MoNb3 in Fm-3m by r2SCAN meta-GGA (remark: doubtful: it includes the strain energy of another functional's geometry) → energy of mixing from Mo and Nb in the Im-3m structure -56.78 meV/atom